Calculated properties

In₂CuAg₃ in #6, sheared by +1.5% between the [001] and [010] axes / PBEsol (remark: without LO-TO splitting) / top zone-centre optical mode: 180 cm⁻¹
PdWNbZr in #71, uniaxial [010] strain of -1% / r2SCAN / length of lattice vector a: 3.427 Å / lattice parameter b: 4.475 Å / c-axis lattice parameter: 18.04 Å / mass density: 11.39 g cm⁻³ / average nearest-neighbour interatomic distance: 2.803 Å / smallest first-neighbour distance of palladium: 2.792 Å
ScReNi4 in F-43m / r2SCAN+rVV10 / ΔE_f: -0.1 eV/atom
Zn₂NaKSb₂ in #164 / MS2 (remark: doubtful: it includes the strain energy of another functional's geometry) / ΔE_f: -0.3 eV/atom